DFT results

## the reaction Ni(PF3)4(g) + 2 SiCl4(g) + 4 H2(g) → NiSi2(s) + 4 PF3(g) + 8 HCl(g)
RPBE//rev-vdW-DF2 results
remark: this method missed its lab check, putting depositions too far uphill
reaction free energy with each gas at 1 bar (400 °C): 0.23 eV